DFT results

At the r2SCAN + T-matrix and Boltzmann transport level, an oxygen-on-carbon substitution in 3C-carborundum (charge +2, no free-carrier scattering, 1e20 defects/cm³) (remark: this method missed its lab check on dopants that give free carriers; may not be converged in the phonon mesh) shows a lattice thermal conductivity κ$_{L}$ at 300 K in the mass-only approximation for defect scattering of 499 W/(m·K).